Simulation summary

An O atom (bonded to 2 Ga and 1 Zn; 2.96 Å from the defect) at interstitial H (charge +1; as a hydroxyl; nearest metals Zn at 2.3 Å, Ga at 2.4 Å, Zn at 2.8 Å, Zn at 2.9 Å and Zn at 3.1 Å) in low-density amorphous structure of InGaZnO4 at 5.53 grams per cubic centimetre was studied in HSE06 on r2SCAN geometries (remark: such values missed their lab check; a learned potential made the glass), where its ¹⁷O quadrupolar coupling constant C_Q equals 5.87 MHz.